{"compound": "WMo2S5Te", "space_group": "Cm", "system": "2D slab, 2-layer-thick film", "method": "HSE12s", "remark": "doubtful", "E_vac − E_CBM [eV]": 3.7}
{"compound": "PbO2", "space_group": "C2/m", "system": "(110) surface, 8.8 Å film", "method": "LDA", "E_vac − E_CBM [eV]": 6.7}
{"compound": "HfTiS2Se2", "space_group": "C2/m", "system": "2D slab, 1-layer slab", "method": "LDA", "E_vac − E_CBM [eV]": 5.7}
{"compound": "K2NiCl4 (001) surface", "space_group": "I4/mmm", "system": "15.0 Å thick film", "method": "r²SCAN+rVV10", "E_vac − E_CBM [eV]": 4.4}
{"compound": "CaS2O6", "system": "2D slab", "method": "HSE06", "E_vac − E_CBM [eV]": 1.8}
{"compound": "cobalt phosphosulphide (CoPS)", "space_group": "P21/c", "system": "(010) facet, 13.4 Å thick film", "method": "r2SCAN", "E_vac − E_CBM [eV]": 4.9}
{"compound": "Cs2ZrCl4Br2 (100) surface", "space_group": "C2/m", "system": "12.8 Å thick film", "method": "TM", "E_vac − E_CBM [eV]": 2.8}
{"compound": "CoSeBr", "space_group": "C2/m", "system": "2D slab, 1-layer slab", "method": "HISS", "E_vac − E_CBM [eV]": 4.3}
{"compound": "NaBTiO4 (100) surface", "space_group": "I-4", "system": "12.3 Å thick film", "method": "PBEsol", "E_vac − E_CBM [eV]": 4.1}
{"compound": "bismuth orthophosphate (BiPO4)", "space_group": "Cmcm", "system": "(100) facet, 10.5 Å thick film", "method": "HSE06", "E_vac − E_CBM [eV]": 3.6}
{"compound": "Pb5S3Te2", "space_group": "R-3m", "system": "(010) surface, 8.7 Å film", "method": "r2SCAN", "E_vac − E_CBM [eV]": 3.4}
{"compound": "MgPb4S2Se3", "space_group": "R3m", "system": "(11-20) surface, 6.2 Å film", "method": "PBEsol", "remark": "doubtful: the cells may differ in a second way, such as a distortion that only some of them made, so their differences needn't come from the stated change", "E_vac − E_CBM [eV]": 4.1}
{"compound": "GdZnAsO (100) surface", "space_group": "P4/nmm", "system": "5.9 Å thick film", "method": "PBEsol", "E_vac − E_CBM [eV]": 3.3}
{"compound": "dilead trioxide (Pb2O3)", "space_group": "P21/c", "system": "(001) facet, 14.4 Å thick film", "method": "PBEsol", "E_vac − E_CBM [eV]": 4.5}
{"compound": "SrInN", "space_group": "P4/nmm", "system": "(100) surface, 5.8 Å film", "method": "HSE06", "remark": "doubtful: this k-mesh is coarse for a metal", "E_vac − E_CBM [eV]": 3.4}
{"compound": "dibarium silicide (Ba2Si)", "space_group": "Pnma", "system": "(010) facet, 13.2 Å thick film", "method": "PBEsol", "E_vac − E_CBM [eV]": 2.2}